Simulation summary

When the (010) surface of GdCoAl4 [Cmcm] is calculated with r²SCAN, the work function is 4.18 eV.
When barite-type BaBeF4 is calculated with r²SCAN+rVV10, the formation enthalpy is -3.98 eV/atom.
We ran r²SCAN on NiP4 [P2_1/c] and found that its shear modulus G is 61 GPa and its Young's modulus E is 151 GPa.
We ran r²SCAN on Mn4P2Zr [P4_2/mnm] and found that its B_0 is 124 GPa.